With DFT (r2SCAN), we obtain for tetragonal BeNi2Si in P4/mmm, no. 123 a density of 6.534 g/cm³, a mean distance to the nearest neighbour of 2.334 Å, a lattice constant a of 2.750 Å, a lattice constant c of 5.192 Å and a mean distance from the Ni site to its 14 nearest neighbours of 2.492 Å.
Calculations on triclinic ordered Zn0.2Hg0.8S0.8Se0.2 in P1, no. 1 with hybrid DFT (HSE06) yield a density of 7.041 g/cm³, a mean distance to the nearest neighbour of 2.472 Å, a lattice constant a of 5.883 Å, a lattice constant b of 7.178 Å, a lattice constant c of 7.194 Å and a mean distance from the Hg site to its 4 nearest neighbours of 2.586 Å.
Calculations on rhombohedral SbGaCl6 in R-3, no. 148 with hybrid DFT (HSE06) yield a density of 3.369 g/cm³, a mean distance to the nearest neighbour of 2.417 Å, a lattice constant a of 6.335 Å, a lattice constant c of 17.19 Å and a mean distance from the Sb site to its 6 nearest neighbours of 2.665 Å.
With DFT (r2SCAN), we obtain for cubic TiAl3N4 in Pm-3m, no. 221 a density of 4.428 g/cm³, a mean distance to the nearest neighbour of 2.054 Å, a lattice constant a of 4.108 Å and a mean distance from the Ti site to its 6 nearest neighbours of 2.054 Å.
With DFT (r2SCAN), we obtain for MnCr2SiSe6 in R3 a density of 5.343 g/cm³, a mean distance to the nearest neighbour of 2.500 Å, a lattice constant a of 6.408 Å, a lattice constant c of 17.33 Å and a mean distance from the Si site to its 6 nearest neighbours of 2.478 Å.
With r²SCAN+rVV10, we obtain for W2Se3I2Br2 in P1 a density of 6.191 g/cm³, a lattice constant a of 7.593 Å, a lattice constant b of 9.196 Å and a lattice constant c of 9.475 Å.
Calculations on Hf4NbN4 in I4/m with DFT (r2SCAN) yield a density of 12.67 g/cm³, a mean distance to the nearest neighbour of 2.213 Å, a lattice constant a of 7.049 Å, a lattice constant c of 4.552 Å and a mean distance from the Hf site to its 5 nearest neighbours of 2.241 Å.
Calculations on monoclinic VWSe3Te in C2/m, no. 12 with rev-vdW-DF2 yield a density of 7.566 g/cm³, a mean distance to the nearest neighbour of 2.528 Å, a lattice constant a of 13.93 Å, a lattice constant b of 6.712 Å, a lattice constant c of 5.845 Å and a β of the conventional cell of 105.7 °.
Calculations on TiTa3Si2C6 in P3m1 with DFT (r2SCAN) yield a density of 7.809 g/cm³, a mean distance to the nearest neighbour of 1.981 Å, a lattice constant a of 3.278 Å, a lattice constant c of 16.43 Å and a mean distance from the Ta site to its 4 nearest neighbours of 2.067 Å.
With r²SCAN+D3(BJ), we obtain for monoclinic C7H4Br2Se in P21/m, no. 11 a density of 2.715 g/cm³, a mean distance to the nearest neighbour of 1.321 Å, a lattice constant a of 4.039 Å, a lattice constant b of 13.80 Å, a lattice constant c of 7.214 Å and a β of the conventional cell of 95.78 °.
Calculations on cubic CaMgAu4 in F-43m, no. 216 with DFT (PBEsol) yield a density of 11.99 g/cm³, a mean distance to the nearest neighbour of 2.907 Å, a lattice constant a of 7.786 Å and a mean distance from the Au site to its 6 nearest neighbours of 2.753 Å.
With hybrid DFT (HSE06), we obtain for Sr3NiO4 in Pm-3m (remark: not the ground state) a density of 5.207 g/cm³, a mean distance to the nearest neighbour of 2.486 Å, a lattice constant a of 4.972 Å and a mean distance from the Ni site to its 6 nearest neighbours of 2.486 Å.
With DFT (r2SCAN), we obtain for orthorhombic Ga3Al3N5P in Pmm2, no. 25 a density of 4.446 g/cm³, a mean distance to the nearest neighbour of 1.962 Å, a lattice constant a of 3.270 Å, a lattice constant b of 3.275 Å, a lattice constant c of 13.64 Å and a mean distance from the P site to its 4 nearest neighbours of 2.247 Å.
With DFT (r2SCAN), we obtain for cubic Ca2CdSn in Fm-3m, no. 225 a density of 4.633 g/cm³, a mean distance to the nearest neighbour of 3.309 Å, a lattice constant a of 7.642 Å and a mean distance from the Cd site to its 8 nearest neighbours of 3.309 Å.
Calculations on hexagonal Zr4AuAsO2 in P-6m2, no. 187 with DFT (r2SCAN) yield a density of 8.542 g/cm³, a mean distance to the nearest neighbour of 2.430 Å, a lattice constant a of 3.446 Å, a lattice constant c of 12.64 Å and a mean distance from the Zr site to its 3 nearest neighbours of 2.318 Å.
With DFT (r2SCAN), we obtain for TaNi2Pd in Pmmn a density of 12.77 g/cm³, a mean distance to the nearest neighbour of 2.587 Å, a lattice constant a of 4.350 Å, a lattice constant b of 5.307 Å, a lattice constant c of 4.560 Å and a mean distance from the Ni site to its 12 nearest neighbours of 2.645 Å.